DFT results

| Compound | Symmetry | System | Theory | Remark | Result |
|---|---|---|---|---|---|
| 4H-SiC | P6_3mc | pair made of a vanadium atom occupying a Si lattice site and a Cl atom occupying a C lattice site, on the quasi-cubic site of C and the quasi-cubic site of Si, net spin 1 μB at charge +3 and 2 μB at charge +2 | DD-r2SCAN | such values missed their lab check | lattice relaxation energy in charge state +3, starting from the relaxed structure of charge state +2 0.49 eV; Huang–Rhys factor for lattice relaxation after the charge-state change +2 → +3, evaluated in charge state +3 9.7; effective phonon energy ħΩ in charge state +3, along the +3/+2 configuration coordinate 45 meV; lattice relaxation energy in charge state +2, starting from the relaxed structure of charge state +3 0.49 eV; Huang–Rhys factor for lattice relaxation after the charge-state change +3 → +2, evaluated in charge state +2 9.9; effective phonon energy ħΩ in charge state +2, along the +3/+2 configuration coordinate 44 meV |
| sapphire (Al2O3) | - | Pt at an interstitial site (Pt(i)), total magnetization (μB): 0 for q = +2, 1 for q = +1 | r2SCAN | such values missed their lab check | lattice relaxation energy in charge state +2, starting from the relaxed structure of charge state +1 1.77 eV; Huang–Rhys factor for lattice relaxation after the charge-state change +1 → +2, evaluated in charge state +2 69; effective phonon energy ħΩ in charge state +2, along the +2/+1 configuration coordinate 21 meV; lattice relaxation energy in charge state +1, starting from the relaxed structure of charge state +2 1.90 eV; Huang–Rhys factor for lattice relaxation after the charge-state change +2 → +1, evaluated in charge state +1 71; effective phonon energy ħΩ in charge state +1, along the +2/+1 configuration coordinate 22 meV |
| diamond cubic Si | Fd-3m | Sn on Si's site next to interstitial C, net spin 1 μB at charge +1 and 0 μB at charge 0 | HISS | such values missed their lab check | lattice relaxation energy in charge state +1, starting from the relaxed structure of charge state 0 0.13 eV; Huang–Rhys factor for lattice relaxation after the charge-state change 0 → +1, evaluated in charge state +1 4.1; effective phonon energy ħΩ in charge state +1, along the +1/0 configuration coordinate 33 meV; lattice relaxation energy in charge state 0, starting from the relaxed structure of charge state +1 0.14 eV; Huang–Rhys factor for lattice relaxation after the charge-state change +1 → 0, evaluated in charge state 0 4.1; effective phonon energy ħΩ in charge state 0, along the +1/0 configuration coordinate 34 meV |